Calculated properties

ordered Cd₀.₅Zn₀.₅O (space group Pna2₁) by r²SCAN + SOC (remark: The undoped crystal's own electrons and holes change the coefficient by 10 μV/K or more up to 10¹⁹ per cm³ at 600 K and up to 10²⁰ at 900 K, and the second set's often at heavier doping and lower temperature too. Those values, of which some even have their sign reversed, hang on the gap, and on giving electrons and holes the same relaxation time. r2SCAN usually makes a gap too narrow. HSE06 gives these bands a gap of 1.59 eV) → undoped carriers of each sign (300 K) 1e+15 per cm³, undoped carriers of each sign (600 K) 3.3e+17 per cm³, undoped carriers of each sign (900 K) 3.1e+18 per cm³
Ca(AsF6)2 (space group P-4m2), electrons by r²SCAN + SOC → Seebeck coefficient at 900 K (doping 1e+18 per cm³) -615 μV/K, Seebeck coefficient at 900 K (doping 1e+19 per cm³) -417 μV/K, Seebeck coefficient at 900 K (doping 1e+20 per cm³) -226 μV/K, Seebeck coefficient at 900 K (doping 1e+21 per cm³) -71 μV/K
HTB-iron trifluoride (space group Cmcm), temp. 600 K by r²SCAN+U → frequency below which heat is carried in 100 nm grains (50%) 95 cm-1, frequency below which heat is carried in 100 nm grains (90%) 370 cm-1
ZnIn₄P₄S (space group R3m) by r²SCAN+rVV10 and r²SCAN → strongest Raman line 329 cm-1, strongest Raman line percent of area 22, strongest Raman line efficiency 850 ×10⁻⁹ per cm per sr, total Raman efficiency 3900 ×10⁻⁹ per cm per sr, mean electronic permittivity 8.71